{"compound": "vacancy-ordered double perovskite Rb2TiCl6", "space_group": "No. 225", "method": "vdW-DF", "formation energy per atom [eV atom⁻¹]": -2.19, "lab value": "formation enthalpy -1767 kJ/mol"}
{"compound": "CdGaAsS", "space_group": "R3m", "system": "(11-20) surface, 8.1 Å film", "method": "r2SCAN", "valence band maximum below the vacuum level [eV]": 5.76}
{"compound": "WMoS3Se", "system": "sheet", "method": "optB86b-vdW", "remark": "doubtful", "valence band maximum below the vacuum level [eV]": 6.04}
{"compound": "Ba2TiS3Se", "space_group": "No. 71", "system": "(010) surface plane, d_slab = 9.8 Å", "method": "PBEsol", "calculated bandgap energy [eV]": 0.48}
{"compound": "Mg4Sc5Rh", "space_group": "No. 123", "system": "(101) surface plane, d_slab = 9.6 Å", "method": "r2SCAN+rVV10", "work function [eV]": 3.51}
{"compound": "Sr4HfO6", "space_group": "R-3c", "system": "neutral H interstitial, 44-atom cell", "method": "r2SCAN", "remark": "doubtful", "total spin magnetic moment of the cell [μB]": 0.988}
{"compound": "Ag2Cu", "space_group": "C2/m", "system": "In substituting for Ag (site 3 of 3), 1 in 24", "method": "SG4", "remark": "doubtful: it includes the strain energy of another functional's geometry", "energy of substitution [eV]": -0.38}
{"compound": "SrSb2O6", "space_group": "No. 12", "method": "r2SCAN", "bulk modulus K [GPa]": 92}
{"compound": "tetragonal Pt3Al", "space_group": "No. 127", "system": "point defect Y(Pt) (site 2 of 3), site fraction 1/24", "method": "r2SCAN", "D(E) averaged from about 0.4 eV below to about 0.4 eV above EF [states/eV per atom]": 0.424}
{"compound": "WCr", "space_group": "No. 129", "system": "(001) surface plane, d_slab = 12.0 Å", "method": "HSE06", "remark": "doubtful: it includes the strain energy of another functional's geometry", "surface energy γ [J/m²]": 4.35}
{"compound": "Li3Ag8", "space_group": "No. 12", "method": "r2SCAN", "density ρ [g cm⁻³]": 8.069, "mean nearest-neighbour distance [Å]": 2.834, "cell parameter a [Å]": 9.083, "length of lattice vector b [Å]": 4.054, "lattice parameter c [Å]": 10.20, "interaxial angle β in the conventional cell [deg]": 104.4}
{"compound": "Mn3C2", "space_group": "No. 167", "system": "(0001) surface plane, d_slab = 4.4 Å", "method": "r2SCAN", "work function [eV]": 4.84}